According to r2SCAN+rVV10, H2 adsorbed on amorphous Al2O3 with 7.2 OH per nm², carrying the product of O-H* + Mo(NtBu)2(NMe2)2 → O-Mo(NtBu)2(NMe2)* + HNMe2 (2.22 nm² cell) (remark: one patch of a glass that a learned potential made; the precursor's own reaction is doubtful; the slab has a lower form) has a change in the cell's dipole moment on adsorption (positive if its positive end points outward) of 0.02 e Å, a zero-point correction to the adsorption energy of 0.07 eV and a harmonic entropy of adsorption (250 °C, 1 bar) of -76 J/(mol K).
According to r2SCAN+rVV10, bis(cyclopentadienyl)ruthenium adsorbed on clean W(110) (surface cell area 1.13 nm²) (remark: crowded by its periodic images; the adsorbed molecule has a nearly broken bond) has a change in the cell's dipole moment on adsorption (positive if its positive end points outward) of 0.95 e Å, a change in work function on adsorption of -1.53 eV, a zero-point correction to the adsorption energy of -0.31 eV and a harmonic entropy of adsorption (250 °C, 1 bar) of -193 J/(mol K).
At the r2SCAN+rVV10 level, aniline adsorbed on α-cristobalite SiO2(101) with 4.9 NH2 per nm² (1.63 nm² cell) (remark: the slab has a lower form; the surface is metastable, as it has a lower form) shows a change in the cell's dipole moment on adsorption (positive if its positive end points outward) of -0.39 e Å, a zero-point correction to the adsorption energy of 0.04 eV and a harmonic entropy of adsorption (250 °C, 1 bar) of -169 J/(mol K).
At the r2SCAN+rVV10 level, bis(cyclopentadienyl)dihydridomolybdenum adsorbed on AlN(0001) with θ(NH2) = 0.75 and θ(NH3) = 0.25 per top-layer Al atom (surface cell area 1.00 nm²) (remark: the polar slab has an unscreened field) shows a change in the cell's dipole moment on adsorption (positive if its positive end points outward) of 0.19 e Å, a zero-point correction to the adsorption energy of 0.01 eV and a harmonic entropy of adsorption (250 °C, 1 bar) of -171 J/(mol K).